Relaxed structures from a DFT study of the etch step (*O)SiF3 + HF(g) + HF(g) → *OH + HF(g) + SiF4(g) (HF breaking the last Si-O back bond, with a second HF as the proton's relay; once the site has reacted with 2 HF; the site also has a dative bond to *NH2) on amorphous Si2N2O with 1.7 NH2, 3.4 OH and 3.4 NH per nm²

They can include metastable forms, forms that only their symmetry keeps from distorting, and reference structures, such as a clean host or a free molecule. Many lattices were held, and may come from another functional. Learned potentials proposed many of the starting structures, and made any amorphous part.

A slab (5 F, 27 H, 38 N, 17 O and 35 Si atoms), relaxed in r2SCAN+rVV10 with the first 43 atoms held:
122
Lattice="10.922 0 0 0.0679 10.7905 0 0 0 30" pbc="T T F"
H 0.708 9.594 6
H 10.115 7.177 6.79
N 0.896 10.101 6.853
H 7.609 5.787 6.981
H 4.85 7.588 7.139
H 3.106 3.447 7.18
H 0.412 4.178 7.151
H 6.426 8.573 7.281
H 3.903 5.499 7.486
H 7.761 3.693 7.649
O 9.733 1.228 7.785
H 4.053 0.94 7.923
N 7.094 8.241 7.956
Si 10.594 10.637 7.956
N 2.712 3.195 8.079
Si 4.576 6.609 8.206
Si 7.427 6.565 8.23
Si 10.137 7.73 8.165
N 9.49 9.339 8.226
N 7.232 0.273 8.261
Si 1.631 9.395 8.302
H 3.095 9.39 8.338
N 7.762 3.069 8.437
Si 1.142 3.917 8.402
H 6.286 0.528 8.525
Si 8.35 1.501 8.583
N 0.922 7.84 8.628
Si 3.59 1.934 8.909
Si 7.85 9.495 8.861
N 6.018 6.035 9.082
N 8.939 6.819 9.06
N 0.775 10.541 9.269
N 3.588 7.161 9.469
O 0.424 2.97 9.571
N 1.164 5.246 9.554
Si 1.85 6.815 9.665
O 4.874 2.335 9.835
O 2.588 1.441 10.069
Si 8.107 3.356 10.133
N 8.503 1.684 10.305
N 9.365 4.446 10.44
Si 9.002 6.091 10.548
Si 0.161 4.258 10.594
Si 1.477 0.417 10.62
N 7.67 9.66 10.6
Si 6.15 5.449 10.709
N 6.689 3.829 10.945
Si 3.832 7.138 11.183
Si 7.781 0.541 11.256
Si 5.558 2.579 11.304
N 7.496 6.327 11.347
O 10.324 6.604 11.314
N 2.097 7.213 11.35
O 2.44 9.974 11.261
O 4.776 5.839 11.477
N 6.282 1.117 11.939
N 0.508 1.02 11.951
O 4.432 8.311 12.129
Si 1.81 8.727 12.09
N 0.147 9.08 12.16
Si 7.984 9.21 12.289
O 4.642 3.379 12.358
N 0.395 3.995 12.356
N 8.835 10.718 12.515
Si 10.407 7.615 12.604
Si 10.493 10.608 12.735
Si 0.921 2.416 12.913
Si 7.913 6.428 12.987
N 8.796 7.896 12.981
N 6.632 9.331 13.332
Si 5.905 0.179 13.39
N 2.523 2.343 13.405
Si 10.605 5.048 13.623
Si 4.007 8.968 13.615
N 4.281 10.67 13.593
N 8.868 5.146 13.657
N 0.334 6.647 13.715
N 2.366 8.536 13.715
Si 3.846 3.388 13.77
O 0.082 2.169 14.325
N 6.783 6.462 14.27
Si 3.301 1.107 14.378
O 10.692 10.496 14.374
O 3.659 4.803 14.508
O 6.699 0.88 14.645
Si 6.496 8.194 14.669
N 4.529 2.229 14.831
Si 1.476 7.469 14.775
O 6.829 3.65 14.897
Si 7.664 5.031 14.942
N 4.846 8.39 14.971
Si 0.407 0.871 15.279
N 10.918 4.584 15.348
H 5.475 6.114 15.262
N 2.079 0.563 15.445
Si 6.134 2.229 15.407
H 0.067 9.05 15.408
H 0.261 3.616 15.512
H 0.763 5.172 15.726
H 4.335 7.847 15.652
O 0.603 8.365 15.837
H 10.053 4.788 15.908
N 2.295 6.438 15.856
O 7.533 8.487 15.895
H 7.759 9.414 16.023
H 2.353 10.57 16.058
Si 3.306 4.99 16.222
F 5.147 6.153 16.18
F 2.206 3.788 16.348
N 8.339 5.287 16.484
O 10.632 1.024 16.725
F 4.582 3.97 16.697
H 8.5 6.266 16.71
H 9.677 1.146 16.774
H 2.086 6.841 16.769
N 6.643 1.966 17.004
H 7.855 4.852 17.268
H 6.485 1.044 17.387
H 6.478 2.667 17.717
F 3.31 5.501 17.794
H 5.455 4.478 17.934
F 6.232 4.517 18.486

A slab (5 F, 27 H, 38 N, 17 O and 35 Si atoms), relaxed in r2SCAN+rVV10 with the first 43 atoms held:
122
Lattice="10.922 0 0 0.0679 10.7905 0 0 0 30" pbc="T T F"
H 0.708 9.594 6
H 10.115 7.177 6.79
N 0.896 10.101 6.853
H 7.609 5.787 6.981
H 4.85 7.588 7.139
H 3.106 3.447 7.18
H 0.412 4.178 7.151
H 6.426 8.573 7.281
H 3.903 5.499 7.486
H 7.761 3.693 7.649
O 9.733 1.228 7.785
H 4.053 0.94 7.923
N 7.094 8.241 7.956
Si 10.594 10.637 7.956
N 2.712 3.195 8.079
Si 4.576 6.609 8.206
Si 7.427 6.565 8.23
Si 10.137 7.73 8.165
N 9.49 9.339 8.226
N 7.232 0.273 8.261
Si 1.631 9.395 8.302
H 3.095 9.39 8.338
N 7.762 3.069 8.437
Si 1.142 3.917 8.402
H 6.286 0.528 8.525
Si 8.35 1.501 8.583
N 0.922 7.84 8.628
Si 3.59 1.934 8.909
Si 7.85 9.495 8.861
N 6.018 6.035 9.082
N 8.939 6.819 9.06
N 0.775 10.541 9.269
N 3.588 7.161 9.469
O 0.424 2.97 9.571
N 1.164 5.246 9.554
Si 1.85 6.815 9.665
O 4.874 2.335 9.835
O 2.588 1.441 10.069
Si 8.107 3.356 10.133
N 8.503 1.684 10.305
N 9.365 4.446 10.44
Si 9.002 6.091 10.548
Si 0.161 4.258 10.594
Si 1.467 0.425 10.621
N 7.663 9.656 10.606
Si 6.154 5.457 10.714
N 6.691 3.829 10.948
Si 7.776 0.532 11.25
Si 3.828 7.169 11.195
Si 5.582 2.553 11.279
N 7.503 6.329 11.346
O 10.322 6.604 11.32
N 2.095 7.237 11.349
O 2.431 10.006 11.301
O 4.792 5.879 11.491
N 0.458 1.032 11.921
N 6.272 1.094 11.935
Si 1.804 8.74 12.113
O 4.384 8.351 12.17
N 0.139 9.089 12.155
O 4.618 3.315 12.29
Si 7.956 9.219 12.315
N 0.377 4.008 12.352
N 8.81 10.727 12.528
Si 10.404 7.623 12.605
Si 10.471 10.612 12.716
Si 0.851 2.419 12.89
Si 7.925 6.44 12.988
N 8.795 7.913 12.976
Si 5.887 0.195 13.416
N 2.456 2.322 13.368
N 6.612 9.353 13.383
Si 3.727 3.423 13.617
Si 10.6 5.066 13.634
N 8.866 5.156 13.676
N 0.33 6.664 13.73
Si 3.967 8.997 13.681
N 4.266 10.717 13.709
N 2.326 8.558 13.757
O 3.299 4.962 13.876
H 4.023 5.554 14.123
N 6.778 6.484 14.232
O 0.025 2.194 14.309
Si 3.258 1.188 14.433
O 10.684 10.527 14.353
O 6.587 1.002 14.657
Si 6.443 8.142 14.685
Si 1.405 7.526 14.839
N 4.398 2.451 14.877
O 6.767 3.738 14.926
Si 7.62 5.107 14.958
N 4.795 8.332 15.003
Si 0.352 0.906 15.278
H 10.846 9.11 15.33
Si 6.031 2.352 15.411
N 0.044 4.599 15.355
N 2.03 0.663 15.504
H 0.276 3.622 15.512
H 4.311 7.659 15.584
H 0.825 5.181 15.721
O 0.439 8.437 15.804
H 10.109 4.822 15.919
O 7.464 8.427 15.932
F 4.579 5.77 16.105
N 2.162 6.604 16.069
H 7.562 9.345 16.202
H 2.319 10.735 16.185
N 8.341 5.36 16.481
F 2.349 4.123 16.576
H 9.593 1.141 16.748
O 10.552 1.06 16.71
H 8.522 6.342 16.68
H 1.766 7.106 16.867
N 6.456 2.104 17.03
Si 3.241 5.41 16.965
H 7.867 4.957 17.289
H 6.173 1.241 17.473
H 6.405 2.864 17.699
F 4.236 4.338 17.867
F 2.948 6.204 18.333
H 5.573 4.613 18.408
F 6.506 4.618 18.663

A slab (5 F, 27 H, 38 N, 17 O and 35 Si atoms), relaxed in r2SCAN+rVV10 with the first 43 atoms held:
122
Lattice="10.922 0 0 0.0679 10.7905 0 0 0 30" pbc="T T F"
H 0.708 9.594 6
H 10.115 7.177 6.79
N 0.896 10.101 6.853
H 7.609 5.787 6.981
H 4.85 7.588 7.139
H 3.106 3.447 7.18
H 0.412 4.178 7.151
H 6.426 8.573 7.281
H 3.903 5.499 7.486
H 7.761 3.693 7.649
O 9.733 1.228 7.785
H 4.053 0.94 7.923
N 7.094 8.241 7.956
Si 10.594 10.637 7.956
N 2.712 3.195 8.079
Si 4.576 6.609 8.206
Si 7.427 6.565 8.23
Si 10.137 7.73 8.165
N 9.49 9.339 8.226
N 7.232 0.273 8.261
Si 1.631 9.395 8.302
H 3.095 9.39 8.338
N 7.762 3.069 8.437
Si 1.142 3.917 8.402
H 6.286 0.528 8.525
Si 8.35 1.501 8.583
N 0.922 7.84 8.628
Si 3.59 1.934 8.909
Si 7.85 9.495 8.861
N 6.018 6.035 9.082
N 8.939 6.819 9.06
N 0.775 10.541 9.269
N 3.588 7.161 9.469
O 0.424 2.97 9.571
N 1.164 5.246 9.554
Si 1.85 6.815 9.665
O 4.874 2.335 9.835
O 2.588 1.441 10.069
Si 8.107 3.356 10.133
N 8.503 1.684 10.305
N 9.365 4.446 10.44
Si 9.002 6.091 10.548
Si 0.161 4.258 10.594
Si 1.464 0.431 10.615
N 7.646 9.662 10.607
Si 6.16 5.464 10.721
N 6.692 3.832 10.951
Si 3.832 7.171 11.198
Si 7.758 0.543 11.251
Si 5.57 2.566 11.283
O 10.332 6.597 11.314
N 2.098 7.247 11.349
O 2.438 10.029 11.315
N 7.51 6.331 11.365
O 4.801 5.892 11.496
N 0.42 1.037 11.882
N 6.266 1.114 11.963
Si 1.817 8.752 12.109
N 0.149 9.093 12.131
O 4.566 3.355 12.237
O 4.378 8.362 12.171
N 0.389 4.006 12.345
Si 7.955 9.227 12.316
N 8.802 10.735 12.52
Si 10.416 7.63 12.583
Si 10.46 10.612 12.68
Si 0.832 2.4 12.863
Si 7.952 6.456 13.007
N 8.814 7.929 12.966
N 2.443 2.251 13.285
N 6.637 9.367 13.413
Si 5.91 0.207 13.458
Si 3.656 3.418 13.552
Si 10.635 5.072 13.623
N 8.904 5.161 13.675
N 0.338 6.681 13.725
Si 3.987 8.979 13.698
N 4.293 10.695 13.747
N 2.329 8.579 13.767
O 3.153 4.921 13.858
O 0.031 2.186 14.302
N 6.856 6.514 14.298
O 10.692 10.524 14.309
Si 3.25 1.174 14.395
H 3.668 5.337 14.581
O 6.583 1.043 14.7
O 6.725 3.747 14.75
Si 6.475 8.182 14.73
N 4.353 2.471 14.809
Si 1.359 7.601 14.827
Si 7.64 5.068 14.928
N 4.802 8.277 15.004
Si 0.352 0.88 15.254
Si 5.97 2.418 15.342
N 0.148 4.564 15.328
H 10.7 9.107 15.301
H 0.444 3.594 15.419
H 4.39 7.46 15.439
N 2.031 0.685 15.496
H 0.887 5.198 15.701
O 0.348 8.479 15.772
H 10.21 4.683 15.911
F 4.341 5.721 16.009
O 7.416 8.657 15.97
N 2.012 6.679 16.14
H 2.271 0.016 16.221
N 8.331 5.061 16.49
H 9.605 0.745 16.722
O 10.536 0.984 16.684
H 1.351 7.014 16.846
H 7.182 8.255 16.822
N 6.249 2.363 17.025
H 8.42 5.945 16.977
F 3.026 4.122 17.067
H 7.942 4.365 17.121
Si 3.067 5.729 17.168
H 6.33 1.444 17.44
H 5.638 2.931 17.6
H 5.651 6.843 18.099
F 6.569 7.099 18.081
F 4.166 6.427 18.185
F 1.953 5.757 18.377

A slab (5 F, 27 H, 38 N, 17 O and 35 Si atoms), relaxed in r2SCAN+rVV10 with the first 43 atoms held:
122
Lattice="10.922 0 0 0.0679 10.7905 0 0 0 30" pbc="T T F"
H 0.708 9.594 6
H 10.115 7.177 6.79
N 0.896 10.101 6.853
H 7.609 5.787 6.981
H 4.85 7.588 7.139
H 3.106 3.447 7.18
H 0.412 4.178 7.151
H 6.426 8.573 7.281
H 3.903 5.499 7.486
H 7.761 3.693 7.649
O 9.733 1.228 7.785
H 4.053 0.94 7.923
N 7.094 8.241 7.956
Si 10.594 10.637 7.956
N 2.712 3.195 8.079
Si 4.576 6.609 8.206
Si 7.427 6.565 8.23
Si 10.137 7.73 8.165
N 9.49 9.339 8.226
N 7.232 0.273 8.261
Si 1.631 9.395 8.302
H 3.095 9.39 8.338
N 7.762 3.069 8.437
Si 1.142 3.917 8.402
H 6.286 0.528 8.525
Si 8.35 1.501 8.583
N 0.922 7.84 8.628
Si 3.59 1.934 8.909
Si 7.85 9.495 8.861
N 6.018 6.035 9.082
N 8.939 6.819 9.06
N 0.775 10.541 9.269
N 3.588 7.161 9.469
O 0.424 2.97 9.571
N 1.164 5.246 9.554
Si 1.85 6.815 9.665
O 4.874 2.335 9.835
O 2.588 1.441 10.069
Si 8.107 3.356 10.133
N 8.503 1.684 10.305
N 9.365 4.446 10.44
Si 9.002 6.091 10.548
Si 0.161 4.258 10.594
Si 1.469 0.427 10.613
N 7.662 9.665 10.614
Si 6.158 5.462 10.714
N 6.692 3.833 10.951
Si 3.83 7.165 11.199
Si 7.772 0.544 11.259
Si 5.574 2.563 11.282
N 7.504 6.341 11.347
O 10.326 6.575 11.34
O 2.439 10.011 11.289
N 2.095 7.234 11.351
O 4.802 5.888 11.484
N 0.449 1.022 11.901
N 6.278 1.115 11.963
Si 1.806 8.747 12.091
N 0.137 9.073 12.112
O 4.57 3.324 12.248
O 4.375 8.367 12.162
Si 7.967 9.238 12.325
N 0.355 3.993 12.359
N 8.821 10.742 12.531
Si 10.413 7.616 12.602
Si 10.479 10.595 12.696
Si 0.835 2.396 12.882
Si 7.918 6.47 12.99
N 8.81 7.928 12.977
N 2.441 2.301 13.34
N 6.645 9.391 13.416
Si 5.912 0.226 13.461
Si 3.689 3.448 13.579
Si 10.568 5.055 13.622
O 3.352 5.016 13.732
N 8.844 5.174 13.668
N 2.301 8.602 13.746
Si 3.962 8.999 13.675
N 0.33 6.646 13.754
N 4.292 10.712 13.757
O 10.931 2.123 14.295
N 6.803 6.544 14.261
O 10.733 10.452 14.322
Si 3.254 1.199 14.422
H 3.137 5.387 14.598
O 6.581 1.066 14.702
Si 6.451 8.203 14.715
N 4.358 2.49 14.845
O 6.723 3.772 14.809
Si 1.387 7.555 14.817
Si 7.584 5.129 14.939
N 4.771 8.261 14.977
H 4.381 7.353 15.213
Si 0.363 0.834 15.259
N 10.821 4.467 15.325
Si 5.977 2.43 15.381
H 10.545 3.483 15.383
H 10.737 8.985 15.446
N 2.042 0.676 15.515
H 0.867 4.502 15.708
H 10.166 4.997 15.931
N 2.476 6.78 15.914
O 0.444 8.381 15.865
O 7.353 8.638 15.999
H 2.291 0.006 16.235
F 2.322 4.332 16.269
H 2.865 7.645 16.307
N 8.227 5.29 16.509
H 9.598 0.678 16.709
O 10.522 0.945 16.678
H 6.977 8.336 16.846
F 4.459 4.958 16.941
H 8.236 6.22 16.913
N 6.285 2.34 17.051
Si 2.994 5.636 17.129
H 7.904 4.619 17.198
H 6.317 1.423 17.475
H 5.77 2.979 17.644
F 3.757 6.913 17.988
H 5.25 7.145 18.067
F 6.194 7.33 18.089
F 2.128 5.261 18.414

A slab (5 F, 27 H, 38 N, 17 O and 35 Si atoms), relaxed in r2SCAN+rVV10 with the first 43 atoms held:
122
Lattice="10.922 0 0 0.0679 10.7905 0 0 0 30" pbc="T T F"
H 0.708 9.594 6
H 10.115 7.177 6.79
N 0.896 10.101 6.853
H 7.609 5.787 6.981
H 4.85 7.588 7.139
H 3.106 3.447 7.18
H 0.412 4.178 7.151
H 6.426 8.573 7.281
H 3.903 5.499 7.486
H 7.761 3.693 7.649
O 9.733 1.228 7.785
H 4.053 0.94 7.923
N 7.094 8.241 7.956
Si 10.594 10.637 7.956
N 2.712 3.195 8.079
Si 4.576 6.609 8.206
Si 7.427 6.565 8.23
Si 10.137 7.73 8.165
N 9.49 9.339 8.226
N 7.232 0.273 8.261
Si 1.631 9.395 8.302
H 3.095 9.39 8.338
N 7.762 3.069 8.437
Si 1.142 3.917 8.402
H 6.286 0.528 8.525
Si 8.35 1.501 8.583
N 0.922 7.84 8.628
Si 3.59 1.934 8.909
Si 7.85 9.495 8.861
N 6.018 6.035 9.082
N 8.939 6.819 9.06
N 0.775 10.541 9.269
N 3.588 7.161 9.469
O 0.424 2.97 9.571
N 1.164 5.246 9.554
Si 1.85 6.815 9.665
O 4.874 2.335 9.835
O 2.588 1.441 10.069
Si 8.107 3.356 10.133
N 8.503 1.684 10.305
N 9.365 4.446 10.44
Si 9.002 6.091 10.548
Si 0.161 4.258 10.594
Si 1.466 0.428 10.616
N 7.657 9.665 10.613
Si 6.158 5.464 10.717
N 6.694 3.834 10.951
Si 3.833 7.168 11.197
Si 7.769 0.544 11.258
Si 5.575 2.565 11.28
O 10.327 6.591 11.323
N 2.097 7.239 11.349
O 2.437 10.019 11.306
N 7.505 6.341 11.353
O 4.8 5.887 11.489
N 0.435 1.029 11.9
N 6.275 1.116 11.965
Si 1.812 8.745 12.102
N 0.145 9.085 12.124
O 4.571 3.346 12.237
O 4.386 8.366 12.157
Si 7.959 9.233 12.324
N 0.37 3.999 12.353
N 8.811 10.739 12.533
Si 10.415 7.625 12.592
Si 10.47 10.601 12.696
Si 0.832 2.4 12.878
Si 7.931 6.471 12.994
N 8.813 7.931 12.974
N 2.441 2.284 13.321
N 6.634 9.371 13.415
Si 5.907 0.211 13.456
Si 3.683 3.429 13.56
Si 10.592 5.067 13.615
N 8.868 5.166 13.652
N 0.335 6.663 13.727
Si 3.979 8.991 13.676
N 4.285 10.711 13.729
O 3.307 4.99 13.767
N 2.328 8.567 13.75
O 0.027 2.165 14.312
N 6.829 6.522 14.279
O 10.717 10.485 14.325
Si 3.251 1.184 14.407
H 2.843 5.222 14.578
O 6.579 1.038 14.706
O 6.706 3.742 14.714
Si 6.45 8.184 14.724
N 4.358 2.478 14.825
Si 1.419 7.529 14.822
Si 7.601 5.071 14.897
N 4.781 8.295 14.993
Si 0.363 0.861 15.261
N 10.942 4.566 15.336
Si 5.978 2.416 15.35
H 4.313 7.517 15.441
H 10.833 9.058 15.385
N 2.042 0.67 15.503
H 0.307 3.596 15.454
H 0.749 5.187 15.741
O 0.476 8.412 15.835
H 10.054 4.702 15.878
N 2.175 6.54 16.021
O 7.393 8.635 15.976
H 2.348 10.752 16.189
F 2.456 4.076 16.391
F 4.61 5.917 16.441
N 8.269 5.068 16.469
H 9.605 0.717 16.706
O 10.537 0.955 16.687
H 1.743 7.028 16.811
H 7.137 8.248 16.827
N 6.277 2.405 17.025
H 8.365 5.95 16.958
H 7.88 4.363 17.093
Si 3.192 5.347 17.078
H 6.405 1.503 17.463
H 5.739 6.465 17.536
H 5.645 2.97 17.588
F 4.116 4.327 18
F 6.4 6.953 17.999
F 2.567 6.037 18.384

A slab (5 F, 27 H, 38 N, 17 O and 35 Si atoms), relaxed in r2SCAN+rVV10 with the first 43 atoms held:
122
Lattice="10.922 0 0 0.0679 10.7905 0 0 0 30" pbc="T T F"
H 0.708 9.594 6
H 10.115 7.177 6.79
N 0.896 10.101 6.853
H 7.609 5.787 6.981
H 4.85 7.588 7.139
H 3.106 3.447 7.18
H 0.412 4.178 7.151
H 6.426 8.573 7.281
H 3.903 5.499 7.486
H 7.761 3.693 7.649
O 9.733 1.228 7.785
H 4.053 0.94 7.923
N 7.094 8.241 7.956
Si 10.594 10.637 7.956
N 2.712 3.195 8.079
Si 4.576 6.609 8.206
Si 7.427 6.565 8.23
Si 10.137 7.73 8.165
N 9.49 9.339 8.226
N 7.232 0.273 8.261
Si 1.631 9.395 8.302
H 3.095 9.39 8.338
N 7.762 3.069 8.437
Si 1.142 3.917 8.402
H 6.286 0.528 8.525
Si 8.35 1.501 8.583
N 0.922 7.84 8.628
Si 3.59 1.934 8.909
Si 7.85 9.495 8.861
N 6.018 6.035 9.082
N 8.939 6.819 9.06
N 0.775 10.541 9.269
N 3.588 7.161 9.469
O 0.424 2.97 9.571
N 1.164 5.246 9.554
Si 1.85 6.815 9.665
O 4.874 2.335 9.835
O 2.588 1.441 10.069
Si 8.107 3.356 10.133
N 8.503 1.684 10.305
N 9.365 4.446 10.44
Si 9.002 6.091 10.548
Si 0.161 4.258 10.594
Si 1.467 0.434 10.613
N 7.668 9.653 10.609
Si 6.153 5.451 10.718
N 6.688 3.823 10.95
Si 7.773 0.534 11.247
Si 3.826 7.152 11.2
Si 5.566 2.552 11.297
O 10.331 6.596 11.309
N 2.09 7.242 11.347
O 2.449 10.02 11.275
N 7.505 6.325 11.361
O 4.791 5.869 11.486
N 0.469 1.044 11.918
N 6.267 1.077 11.932
O 4.376 8.361 12.15
Si 1.804 8.763 12.072
N 0.135 9.106 12.086
N 0.402 4.008 12.348
Si 7.967 9.227 12.315
O 4.64 3.275 12.358
N 8.816 10.737 12.526
Si 10.409 7.649 12.559
Si 10.479 10.619 12.694
Si 0.897 2.417 12.895
Si 7.95 6.45 12.997
N 8.811 7.924 12.965
Si 5.918 0.191 13.427
N 2.494 2.31 13.384
N 6.64 9.35 13.407
Si 10.643 5.087 13.602
Si 3.726 3.51 13.684
N 8.906 5.157 13.669
N 0.312 6.712 13.712
N 2.294 8.635 13.725
Si 3.958 8.98 13.664
N 4.313 10.685 13.782
O 3.392 4.987 14.022
O 0.056 2.171 14.318
N 6.863 6.504 14.299
O 10.726 10.482 14.325
Si 3.285 1.19 14.443
O 6.637 1.036 14.633
Si 6.427 8.155 14.696
Si 1.386 7.582 14.778
O 6.771 3.747 14.881
Si 7.671 5.081 14.935
N 4.738 8.152 14.939
N 4.393 2.449 14.954
H 4.362 7.209 15.027
H 2.86 5.819 15.187
Si 0.38 0.86 15.254
N 0.157 4.591 15.297
Si 6.045 2.36 15.372
H 0.38 3.6 15.38
N 2.055 0.642 15.516
H 10.858 9.071 15.513
H 0.954 5.196 15.647
N 2.215 6.452 15.754
H 10.244 4.778 15.886
O 0.535 8.417 15.902
O 7.273 8.647 16.011
H 2.333 10.64 16.116
N 8.36 5.208 16.497
H 2.591 6.838 16.611
H 9.581 0.885 16.659
O 10.541 0.967 16.681
F 2.192 3.498 16.85
H 6.911 8.3 16.836
H 8.516 6.13 16.886
N 6.506 2.131 17.01
F 4.489 4.781 17.008
H 8.057 4.554 17.206
H 6.505 1.166 17.319
H 5.482 6.242 17.461
H 6.114 2.705 17.742
Si 3.308 4.06 17.771
F 5.954 6.892 17.933
F 3.933 2.908 18.62
F 2.695 5.123 18.738

A slab (5 F, 27 H, 38 N, 17 O and 35 Si atoms), relaxed in r2SCAN+rVV10 with the first 43 atoms held:
122
Lattice="10.922 0 0 0.0679 10.7905 0 0 0 30" pbc="T T F"
H 0.708 9.594 6
H 10.115 7.177 6.79
N 0.896 10.101 6.853
H 7.609 5.787 6.981
H 4.85 7.588 7.139
H 3.106 3.447 7.18
H 0.412 4.178 7.151
H 6.426 8.573 7.281
H 3.903 5.499 7.486
H 7.761 3.693 7.649
O 9.733 1.228 7.785
H 4.053 0.94 7.923
N 7.094 8.241 7.956
Si 10.594 10.637 7.956
N 2.712 3.195 8.079
Si 4.576 6.609 8.206
Si 7.427 6.565 8.23
Si 10.137 7.73 8.165
N 9.49 9.339 8.226
N 7.232 0.273 8.261
Si 1.631 9.395 8.302
H 3.095 9.39 8.338
N 7.762 3.069 8.437
Si 1.142 3.917 8.402
H 6.286 0.528 8.525
Si 8.35 1.501 8.583
N 0.922 7.84 8.628
Si 3.59 1.934 8.909
Si 7.85 9.495 8.861
N 6.018 6.035 9.082
N 8.939 6.819 9.06
N 0.775 10.541 9.269
N 3.588 7.161 9.469
O 0.424 2.97 9.571
N 1.164 5.246 9.554
Si 1.85 6.815 9.665
O 4.874 2.335 9.835
O 2.588 1.441 10.069
Si 8.107 3.356 10.133
N 8.503 1.684 10.305
N 9.365 4.446 10.44
Si 9.002 6.091 10.548
Si 0.161 4.258 10.594
Si 1.465 0.431 10.614
N 7.659 9.67 10.614
Si 6.155 5.46 10.716
N 6.69 3.832 10.951
Si 3.833 7.165 11.191
Si 7.77 0.549 11.27
Si 5.556 2.578 11.299
N 7.505 6.339 11.342
O 10.334 6.598 11.305
N 2.097 7.238 11.347
O 2.444 10.014 11.278
O 4.793 5.881 11.49
N 0.449 1.03 11.908
N 6.274 1.124 11.986
Si 1.811 8.755 12.081
N 0.143 9.093 12.125
O 4.395 8.352 12.151
O 4.575 3.398 12.27
N 0.404 4 12.348
Si 7.962 9.22 12.318
N 8.812 10.73 12.544
Si 10.417 7.627 12.577
Si 10.477 10.61 12.715
Si 0.877 2.4 12.882
Si 7.95 6.448 12.976
N 8.816 7.917 12.967
N 2.488 2.259 13.315
N 6.627 9.321 13.401
Si 5.91 0.169 13.452
Si 3.718 3.412 13.63
Si 10.616 5.061 13.605
N 8.894 5.152 13.629
N 0.339 6.664 13.706
N 2.326 8.591 13.723
Si 3.983 8.97 13.666
N 4.293 10.674 13.708
O 3.306 4.852 14.218
N 6.821 6.455 14.232
O 0.056 2.178 14.307
O 10.746 10.501 14.345
Si 3.284 1.146 14.408
O 6.622 0.912 14.74
O 6.843 3.62 14.674
Si 6.442 8.093 14.691
N 4.451 2.38 14.805
Si 1.425 7.54 14.761
Si 7.615 5.021 14.862
N 4.791 8.265 14.983
Si 0.407 0.885 15.272
Si 6.066 2.336 15.336
N 10.928 4.579 15.344
N 2.073 0.675 15.516
H 0.308 3.615 15.479
H 10.905 9.056 15.461
H 4.282 7.604 15.555
H 0.713 5.202 15.758
N 2.307 6.542 15.845
H 10.029 4.727 15.869
Si 3.261 5.106 15.928
O 0.528 8.359 15.856
O 7.414 8.362 15.983
F 4.88 5.117 16.058
F 2.435 3.728 16.21
H 2.375 0.308 16.414
N 8.271 5.128 16.439
H 7.344 9.237 16.379
H 9.63 1.024 16.718
O 10.593 1.024 16.704
H 8.309 6.058 16.845
H 2.148 6.913 16.779
N 6.43 2.35 17.005
H 7.939 4.449 17.115
H 6.193 1.49 17.488
H 5.981 3.096 17.529
F 3.264 5.29 17.685
F 3.841 0.894 17.852
H 3.795 1.799 18.138
H 3.654 4.085 18.351
F 3.997 3.261 18.759

A slab (5 F, 27 H, 38 N, 17 O and 35 Si atoms), relaxed in r2SCAN+rVV10 with the first 43 atoms held:
122
Lattice="10.922 0 0 0.0679 10.7905 0 0 0 30" pbc="T T F"
H 0.708 9.594 6
H 10.115 7.177 6.79
N 0.896 10.101 6.853
H 7.609 5.787 6.981
H 4.85 7.588 7.139
H 3.106 3.447 7.18
H 0.412 4.178 7.151
H 6.426 8.573 7.281
H 3.903 5.499 7.486
H 7.761 3.693 7.649
O 9.733 1.228 7.785
H 4.053 0.94 7.923
N 7.094 8.241 7.956
Si 10.594 10.637 7.956
N 2.712 3.195 8.079
Si 4.576 6.609 8.206
Si 7.427 6.565 8.23
Si 10.137 7.73 8.165
N 9.49 9.339 8.226
N 7.232 0.273 8.261
Si 1.631 9.395 8.302
H 3.095 9.39 8.338
N 7.762 3.069 8.437
Si 1.142 3.917 8.402
H 6.286 0.528 8.525
Si 8.35 1.501 8.583
N 0.922 7.84 8.628
Si 3.59 1.934 8.909
Si 7.85 9.495 8.861
N 6.018 6.035 9.082
N 8.939 6.819 9.06
N 0.775 10.541 9.269
N 3.588 7.161 9.469
O 0.424 2.97 9.571
N 1.164 5.246 9.554
Si 1.85 6.815 9.665
O 4.874 2.335 9.835
O 2.588 1.441 10.069
Si 8.107 3.356 10.133
N 8.503 1.684 10.305
N 9.365 4.446 10.44
Si 9.002 6.091 10.548
Si 0.161 4.258 10.594
Si 1.465 0.429 10.614
N 7.657 9.669 10.611
Si 6.156 5.46 10.716
N 6.689 3.831 10.952
Si 3.833 7.161 11.19
Si 7.768 0.548 11.266
Si 5.553 2.58 11.302
N 7.506 6.336 11.342
O 10.336 6.596 11.304
N 2.098 7.237 11.348
O 2.445 10.013 11.279
O 4.792 5.877 11.489
N 0.448 1.028 11.907
N 6.271 1.124 11.98
Si 1.813 8.754 12.083
N 0.146 9.091 12.126
O 4.397 8.346 12.152
O 4.577 3.401 12.282
N 0.405 3.999 12.348
Si 7.961 9.217 12.312
N 8.81 10.728 12.538
Si 10.418 7.625 12.577
Si 10.474 10.607 12.711
Si 0.875 2.399 12.878
Si 7.953 6.443 12.976
N 8.817 7.915 12.961
N 2.487 2.252 13.312
Si 5.91 0.168 13.445
N 6.625 9.32 13.391
Si 3.71 3.409 13.638
Si 10.619 5.06 13.612
N 8.898 5.151 13.638
N 0.339 6.665 13.709
N 2.33 8.587 13.725
Si 3.988 8.965 13.664
N 4.293 10.669 13.7
O 3.238 4.828 14.234
N 6.822 6.457 14.223
O 0.057 2.179 14.306
O 10.734 10.498 14.342
Si 3.287 1.14 14.393
O 6.614 0.911 14.73
O 6.873 3.616 14.736
Si 6.451 8.096 14.685
N 4.449 2.378 14.81
Si 1.423 7.54 14.764
Si 7.624 5.035 14.885
N 4.8 8.277 14.988
Si 0.395 0.881 15.266
N 10.948 4.578 15.35
Si 6.071 2.328 15.361
N 2.069 0.672 15.503
H 0.294 3.603 15.477
H 10.892 9.051 15.458
H 4.297 7.622 15.572
H 0.759 5.182 15.749
H 10.06 4.752 15.89
Si 3.33 5.161 15.935
F 4.953 5.187 15.878
N 2.303 6.546 15.854
O 0.532 8.369 15.856
O 7.437 8.372 15.964
H 2.338 0.179 16.348
F 2.533 3.77 16.339
H 7.395 9.256 16.343
N 8.303 5.218 16.446
O 10.597 1.023 16.703
H 9.635 1.057 16.741
H 8.38 6.189 16.744
H 2.161 6.929 16.785
N 6.413 2.29 17.023
H 7.871 4.689 17.196
H 3.138 2.463 17.343
H 6.022 1.507 17.533
H 6.191 3.128 17.557
F 3.522 5.422 17.631
F 3.467 1.761 17.868
H 4.959 5.09 18.22
F 5.825 4.831 18.521
